Q: What does r²SCAN+rVV10 give for substitutionally doped 2H-MoS$_2$ (P63/mmc, O on S, site fraction 6.25%, N_O = 2.3×10²¹ cm⁻³) (bulk layered material, neutral dopants in a periodic supercell, r2SCAN+rVV10 lattice constants of the pristine host) (remark: not checked against measurements)?
A: The mean linear eigenstrain of the cell is -0.552 %, the c-axis lattice strain upon cell relaxation is 0.037 %, the in-plane lattice strain (⊥ c) on relaxing the cell is -0.847 %, the linear lattice strain per unit dopant concentration is -2.39 Å^3 and the theoretical bandgap variation arising from impurity-induced lattice strain alone is 0.017 eV.

Q: What does rev-vdW-DF2 give for the reaction CH3CH2OH* → CH2CH2OH* + H* on Mo(110) precovered with 1.1 PhMe per nm² (1.75 nm² cell) (remark: this method missed its lab check on clean surfaces' barriers; any barrier to entering the layer is left out)?
A: The apparent activation energy relative to the gas-phase reactant is -0.11 eV.

Q: What does r²SCAN give for an O atom (bonded to 4 Zn; 3.35 Å from the defect) at interstitial H (charge +1; as a hydroxyl; nearest metals Ga at 2.4 Å, In at 2.5 Å, Zn at 2.6 Å, Zn at 2.7 Å and In at 3.2 Å) in a-In–Ga–Zn–O with cation ratio In:Ga:Zn = 2:1:3 (remark: such values missed their lab check; a learned potential made the glass; includes a lasting rearrangement of the glass)?
A: The electric quadrupole coupling constant C_Q of the O-17 nucleus is 1.54 MHz and the EFG tensor asymmetry is 0.55.

Q: What does PBEsol on HSE06 geometries give for the Sn–Cr complex ($\mathrm{Sn_{Si}}$–$\mathrm{Cr_{i}}$) in elemental silicon (charge +1, spin 5/2, about C2v symmetry, nucleus: Si with 4 Si at 2.34 to 2.36 Å, 4.54 Å from the atom with the most spin, mean of 4 alike)?
A: The ∫(ρ↑ − ρ↓) dV over the atom's Voronoi cell is 0.012 electrons.

Task: estimate the transition-state theory with Eckart tunneling on ωB97M-V//ωB97X-D3(BJ) result for the gas-phase abstraction Cu(P(CH3)3)(acac) + NH2 → Cu(CH3C(O)CHC(CH2)O)(P(CH3)3) + NH3 (acac: acetylacetonate) (remark: not checked against measurements).
Answer: high-pressure-limit log₁₀(reaction efficiency per collision) at 100 °C -7.4, high-pressure-limit log₁₀(reaction efficiency per collision) at 200 °C -6.8, high-pressure-limit log₁₀(reaction efficiency per collision) at 300 °C -6.4 and high-pressure-limit log₁₀(reaction efficiency per collision) at 400 °C -6.1

Q: What does r²SCAN molecular dynamics give for one impact of a neutral 15 eV Ar atom on bare MgO(100) (incident along the normal, on a line that passes 1.09 Å from O at the top and 1.11 Å from Mg at the top, slab at 0 K) (remark: not checked against measurements; the total energy wasn't well conserved; one trajectory, not a mean)?
A: The final kinetic energy of the scattered Ar atom is 4.01 eV and the kinetic energy of reflected argon normalised to its impact energy (E/E$_0$) is 26.7 %.

Task: estimate the r²SCAN with half a core hole result for an O atom (neighbours Ga at 1.90 Å (which has 4 O), Ga at 1.90 Å (4 O), Ga at 1.98 Å (5 O)) in Ga$_2$O$_3$ (amorphous) (undefected host, quenched structure no. 8, broadening width 1 eV, energies corrected to reproduce the experimental peak in ZnO) (remark: such values missed their lab check; a learned potential made the glass).
Answer: X-ray absorption onset E$_{onset}$ at the O K edge (0.25 Mb criterion) 533.05 eV, E$_{centroid}$ (O K-edge XAS, 528–548 eV) 539.36 eV, O K-edge NEXAFS peak position (1st of 3) 535.8 eV, photon energy of O K-edge absorption peak 2 of 3 539.3 eV and oxygen K-edge NEXAFS peak position (3rd peak out of 3) 546.6 eV

Task: estimate the r²SCAN-D4//ωB97X-D3(BJ) result for the gas-phase dissociative electron attachment e⁻ + MgCp(NEt2) → MgCp⁻ + NEt2 (remark: not checked against measurements).
Answer: thermodynamic threshold energy at 0 K 2.03 eV

Q: What does ωB97X-D3(BJ) give for the reactant adduct in the vapor-phase ligand-exchange step HfHF$_3$ + AlH$_3$ → HfH$_2$F$_2$ + AlH$_2$F (calculated as a singlet)?
A: The relative entropy at 298 K and 1 bar (vs. separated reactants) is -154.3 J/(mol K), the Hf···Al separation in the additional bonding contact between the reactants is 2.66 Å, the Hf-Al MBO (additional reactant–reactant bond) is 0.51, the Hf···H separation in the additional bonding contact between the reactants is 2.15 Å, the Hf-H MBO (additional reactant–reactant bond) is 0.31 and the H···Al separation in the additional bonding contact between the reactants is 1.66 Å.

Task: estimate the HSE06 on r²SCAN geometries result for an In atom (with a share of the trapped electrons; neighbours O at 2.07, 2.25, 2.27 and 2.30 Å; nearest metal In at 2.75 Å; 1.87 Å from the defect) at an O vacancy with one H 2.5 Å away (charge -1; as H on metal; the missing O was bonded to 3 In; the metals nearest to the vacant site are In at 1.6 Å, In at 1.9 Å, In at 2.2 Å, Ga at 3.2 Å and In at 3.5 Å) in amorphous oxide of In and Ga in the atomic ratio 1:1 (remark: such values missed their lab check, which had only other elements; a learned potential made the glass; metals trap two of the electrons, and in HSE06 such forms are almost never as stable as charge +1).
Answer: ¹¹⁵In quadrupolar coupling constant C_Q -410 MHz and EFG tensor asymmetry 0.51

Task: estimate the G0W0@ωB97X-D3(BJ)//ωB97X-D3(BJ) result for gaseous N2 (name: nitrogen) (remark: not checked against measurements).
Answer: binding energy of occupied level 4, counted from the highest, with levels of like energy grouped 34.9 eV

Q: What does PBE0-D3(BJ)//ωB97X-D3(BJ) give for the gas-phase ion-pair formation e⁻ + Cr(CO)4(CNMe) → Cr(CO)3(CNMe)⁻ + CO⁺ + e⁻ (CNMe: methyl isocyanide) (remark: not checked against measurements)?
A: The thermodynamic threshold energy at 0 K is 14.37 eV.

Q: What does r²SCAN+rVV10 give for the band of the rock of CH3 bonded to N (the higher in wavenumber of 2 such; 3 modes per cell) at the reacting site after the step Hf-O-H* + Zr(NMe2)4 → Hf-O-Zr(NMe2)3* + HNMe2 (earlier: HfCl4 binds at O-H and loses Cl as HCl, then H2O replaces the grafted group's Cl with OH, releasing HCl (three times)) on α-cristobalite SiO$_2$(101) surface with 4.9 single silanol groups per nm² (cell covering 1.6 square nanometres) (remark: such values missed their lab check in r2SCAN+rVV10; the product may have lower forms)?
A: The harmonic freq. (intensity-weighted avg.) is 1275 cm⁻¹.

Q: What does binary-encounter-Bethe (BEB) theory on G0W0 levels//ωB97X-D3(BJ) give for gaseous Zr(OMe)4(PH3) (name: tetramethoxo(phosphine)zirconium) (remark: not checked against measurements)?
A: The total ionisation cross section σ$_{ion}$ for 10 eV electrons is 0.130 Å², the total ionisation cross section σ$_{ion}$ for 12 eV electrons is 1.53 Å², the total ionisation cross section σ$_{ion}$ for 15 eV electrons is 4.25 Å², the total ionisation cross section σ$_{ion}$ for 20 eV electrons is 10.9 Å², the total ionisation cross section σ$_{ion}$ for 30 eV electrons is 20.2 Å² and the total ionisation cross section σ$_{ion}$ for 50 eV electrons is 28.0 Å².

Task: estimate the HSE06-D3(BJ)//r²SCAN+rVV10 result for the reaction Ba* + CO(g) → Ba(CO)* at a top Ba atom (originally bonded to 7 F) on BaF$_2$ (111) surface (simulation cell with a 1.48 nm² cross-section parallel to the surface) (remark: not checked against measurements).
Answer: reaction energy of ligand uptake -0.21 eV

Task: estimate the r²SCAN+rVV10//rev-vdW-DF2 result for the reaction Ru(Me-amd)2(CO)2* → Ru(CH3NC(CH3)NCH2)(Me-amd)(CO)2* + H* on Ru(10-15) precovered with 5.9 CO per nm² (1.69 nm² cell, Me-amd: N,N'-dimethylacetamidinate) (remark: the same calculation in rev-vdW-DF2 missed its lab check on clean surfaces' barriers; it binds differently on the clean surface).
Answer: transition-state energy relative to that on the clean surface, both referenced to the gas phase 0.40 eV

Q: What does r²SCAN on r²SCAN+rVV10 geometries give for a surface Zr atom (bonded to 6 O, and to Cl of the adsorbate; 1.2 Å below the adsorbate-free surface's top heavy atom) beside intact adsorbed TaCl5 on OH-terminated m-ZrO$_2$(-111) (4.5 bridging OH nm⁻²) (θ = 0.75 nm⁻²) (remark: a bond of the surface opens)?
A: The Bader atomic charge q(Zr) in the electronic ground state is 2.67 e and the net Bader charge of the core-ionized zirconium atom, core-hole charge included is 2.70 e.

Q: What does HSE06 give for V_O with 2 added H near the a-SiO$_2$/a-InGaZnO$_4$ interface (at a depth of 5.6 Å in amorphous SiO$_2$ from interface 2) (remark: one site in one model)?
A: The net magnetic moment (spin only) in charge state 0 is 0.00 Bohr magnetons.

Q: What does PBEsol on HSE06 geometries give for the Sn–H complex ($\mathrm{Sn_{Ga}}$–$\mathrm{H_{i}}$) in gallium mononitride (charge +1, spin 1/2, about Cs symmetry, nucleus: Ga with 4 N at 1.93 to 1.96 Å, 3.23 Å from the atom with the most spin, mean of 2 alike) (remark: this charge is never the stable one)?
A: The ⁶⁹Ga quadrupolar coupling constant C$_Q$ is -7.24 MHz and the ∫(ρ↑ − ρ↓) dV over the atom's Voronoi cell is 0.002 electrons.

Task: estimate the LAK on r²SCAN geometries result for AlSb (F-43m) with Cd on 6.25% of the Al sites (1.1×10²¹ cm⁻³) (periodic array of neutral dopants, at the undoped r2SCAN+rVV10 lattice, no spin-orbit coupling) (remark: not checked against measurements).
Answer: penetration of the Fermi level into the valence band of the impurity-free host with as many holes in a uniform negative background 0.280 eV

Task: estimate the PBEsol ΔSCF on r²SCAN+rVV10 geometries result for a surface Al atom (bonded to 3 N, and to C of the adsorbate; 1.7 Å below the adsorbate-free surface's top heavy atom) beside intact adsorbed InMe3 on AlN(0001) slab with three F adatoms per four first-layer Al atoms (θ = 1.00 nm⁻²) (remark: its lab check passed, but had no case like this; the slab has an unscreened polarization field; partly dissociated, with a bond stretched by over 18%; the slab's own field lowers the top's lines by roughly 0.55 eV against the substrate's; at best metastable, as a reacted form is lower; a bond of the surface opens).
Answer: ΔE$_B$(Al 2p3/2) relative to the substrate line -0.67 eV

Q: What does r²SCAN+rVV10//rev-vdW-DF2 give for SiI$_3$N(C(CH$_3$)(NCH(CH$_3$)$_2$))(CH(CH$_3$)$_2$)* decomposition to SiI$_3$* and iPr-amd* on CoSi$_2$(110) with Co/Si termination (iPr-amd: N,N'-diisopropylacetamidinate) (remark: the same calculation in rev-vdW-DF2 missed its lab check; a lower, chelated state may have been missed)?
A: The E$_{TS}$ − E$_{IS}$, with the adsorbed reactant as initial state is 1.29 eV.

Task: estimate the rev-vdW-DF2 result for solid Li2(diglyme)(hfac)2(H2O) (molecular crystal, space group P-1, 2 formula units per primitive cell, an ordered model of a disordered crystal) (remark: this method missed its lab check on differences between like compounds; this functional's sublimation energies depend on the pseudopotentials).
Answer: ΔH$_{sub}$(298 K) 168.6 kJ/mol

Task: estimate the RPBE//r²SCAN+rVV10 result for the etch step (*N)3SiF + HF(g) + HF(g) → (*N)2SiF2 + *NH + HF(g) (HF breaking the Si-N back bond, with a second HF as the proton's relay) on amorphous Si$_3$N$_4$ surface terminated with 4.3 NH$_2$ and 4.3 NH per nm² (at the silicon atom that originally has one 1.60 Å Si-F bond and 1.73, 1.76 and 1.78 Å Si-N bonds, losing the 1.78 Å bond, 1.16 nm² per cell) (remark: r2SCAN+rVV10 missed its lab check on barriers; a higher saddle may lie on the way; a proton is already shared or passed in the adsorbed state; its edge-sharing tetrahedra may be unusually reactive; one patch of a glass that a learned potential made; one site of one small amorphous model; the surface is metastable, as it has a lower form).
Answer: ΔE‡ relative to the adsorbed reactants 0.92 eV